Calculated properties

1. InAlGaAs2Sb in #1: DFT (r2SCAN) formation energy per atom -0.39 eV per atom
2. HfNi4Al3 in #166, Pb atom occupying an Al lattice site (Pb_Al) (8-fold site), 1 in every 12 substituted: PET-MAD-S 1.6 (machine-learned potential) substitutional energy 2.80 eV
3. La2Pd3ZnGe4 in #115, neutral native Zn interstitial (Zn_i), supercell size: 30 atoms: DFT (r2SCAN) electronic density of states near the Fermi level (within about 0.4 eV) 0.353 states/eV per atom
4. TaPd2Cu(110) surface in #123, 10.0 Å slab: DFT (r2SCAN) surface energy γ 2.05 J/m^2
5. Ta2Rh3 in #43: vdW-DF-cx electronic density of states near the Fermi level (within about 0.2 eV) 0.694 states/eV per atom
6. Hf6NiSe2 in #157, neutral H interstitial (H_i), 27 atoms per supercell, pure elements as reference: TM (remark: doubtful: it includes the strain energy of another functional's geometry) ΔEf -0.33 eV
7. K3F2Br in Immm, (100) surface, 6.4 Å film: hybrid DFT (HSE06) IP 5.40 eV
8. SrPtGe in #198: PET-MAD-S 1.6 (machine-learned potential) formation energy per atom -0.99 eV per atom
9. CuVO3 in #8: hybrid DFT (HSE06) (remark: doubtful: it includes the strain energy of another functional's geometry) formation energy per atom -1.76 eV per atom
10. ZrTa3V8 in #156: DFT (PBEsol) electronic density of states near the Fermi level (within about 0.4 eV) 1.125 states/eV per atom
11. SrTcO3(100) surface in #12, 12.2 Å slab: DFT (LDA) (remark: doubtful: it includes the strain energy of another functional's geometry) surface energy γ 0.56 J/m^2
12. Ta4Nb5(10-10) surface in #164, 16.1 Å slab: HISS calculated band gap Eg 0.00 eV
13. Nb5Au(100) surface in #65, 4.6 Å slab: DFT (r2SCAN) vacuum work function 4.33 eV
14. Zn7Al in Fm-3m, Ge substituting for Al, 1 in 4: hybrid DFT (HSE06) substitutional energy 0.39 eV
15. cubic BaSi2, Eu atom occupying a Ba lattice site (Eu_Ba), 1 in every 8 substituted: hybrid DFT (HSE06) (remark: doubtful: it includes the strain energy of another functional's geometry) substitutional energy -0.04 eV
16. Sc5BiSe4(001) surface in #71, 9.7 Å slab: DFT (r2SCAN) electronic density of states near the Fermi level (within about 0.2 eV) 0.667 states/eV per atom